Q: What does r²SCAN give for the 60 Ga atoms in a-Ga-Zn-O (cation ratio Ga:Zn = 5:1) (quenched sample no. 8, free of defects) (remark: such values missed their lab check; a learned potential made the glass)?
A: The mean absolute ⁷¹Ga quadrupolar coupling constant C_Q over all sites is 15.3 MHz, the mean absolute ⁷¹Ga quadrupolar coupling constant C_Q over the 33 sites coordinated by 4 O atoms is 15.2 MHz and the mean absolute ⁷¹Ga quadrupolar coupling constant C_Q over the 25 sites coordinated by 5 O atoms is 15.2 MHz.